Simulation summary

* chalcopyrite ZnGeAs2, substitutional chromium impurity at the germanium site, 1 in 8: r2SCAN net magnetic moment of the simulation cell (spin only) 2 Bohr magnetons, maximum atom-resolved spin moment 2.646 Bohr magnetons